r²SCAN+rVV10 gives ZnCl2 in P3121 a net moment of 0.00 μB per atom.